tin disulfide in No. 58 by r2SCAN+rVV10 => computed E_gap 0.66 eV; vs experiment: SnS2 (P-3m1): band gap = 2.1 eV (n-type)